Calculated properties

## Si3N4, Si primary knock-on atom (PKA), β-Si3N4 structure, bonded to 4 N, 182-atom cell at 0 K, kicked along [0.18 -0.36 0.18 -1], 49° from pointing at a bonded neighbour, on a line that passes 0.8 Å from the Si atom 4.1 Å ahead, one trajectory after a recoil of 67.5 eV
r2SCAN molecular dynamics results
primary knock-on atom (PKA) kinetic energy Ek at a simulation time of 3.67 fs: 59.40 eV
primary knock-on atom (PKA) kinetic energy Ek at a simulation time of 5.3 fs: 55.56 eV
primary knock-on atom (PKA) kinetic energy Ek at a simulation time of 7.56 fs: 52.85 eV
primary knock-on atom (PKA) kinetic energy Ek at a simulation time of 11.1 fs: 47.16 eV
primary knock-on atom (PKA) kinetic energy Ek at a simulation time of 16.17 fs: 26.20 eV
primary knock-on atom (PKA) kinetic energy Ek at a simulation time of 24.57 fs: 3.43 eV